Computed values

Q: What does TASK give for C substituting for O, with H added, near the a-Al2O3/a-InGaZn4O7 interface (1.9 Å into the amorphous InGaZn4O7 from interface 1) (remark: one site in one model; one charge is only metastable; the glass itself may hold the carrier; the passivant doesn't stay bonded at the defect; includes a wider rearrangement of the stack; an unsure charge correction; the same calculation in HSE06 missed its lab check)?
A: The ε(+5/+4) − E_VBM, a-InGaZn4O7 is 2.58 eV.

Q: What does HISS give for N_O near the a-HfO2/a-InGaZn4O7 interface (0.2 Å into the amorphous InGaZn4O7 from interface 2, at a site bonded to 2 Hf + 1 Zn) (remark: one site in one model; the glass itself may hold the carrier; includes a wider rearrangement of the stack; not converged with the cell's size; the same calculation in HSE06 missed its lab check)?
A: The ε(+4/+3) − E_VBM, a-InGaZn4O7 is 2.58 eV and the ε(+3/+1) − E_VBM, a-InGaZn4O7 is 2.99 eV.